First-principles data

La3B2N4 [Immm], neutral N vacancy / r²SCAN with the RPA's correction / RPA-corrected nitrogen vacancy formation energy: 3.07 eV
baddeleyite-type NbON [P21/c], neutral N vacancy / r²SCAN with the RPA's correction / RPA-corrected nitrogen vacancy formation energy: 2.00 eV
Ca3BN3 [P4/mmm], neutral N vacancy / r²SCAN with the RPA's correction / RPA-corrected nitrogen vacancy formation energy: 2.99 eV
N5 Sc1 Zr4 [I4/m], neutral missing N atom / r²SCAN with the RPA's correction / RPA-corrected nitrogen vacancy formation energy: 3.58 eV